Crystal, Case, Theory, Remark, Energy of segregation from the most favorable bulk W site (negative for exothermic segregation) [eV]
"interstitial C solute atom at the Σ27 asymmetric grain boundary of bcc W, (1 -4 1)/(-11 -4 5), 35.4°", "site ranked 1 of 77 from the most stable by a learned potential, 0.78 solute atoms per nm²", GGA-PBEsol, not checked against measurements; the solute changed the boundary's structure, -3.30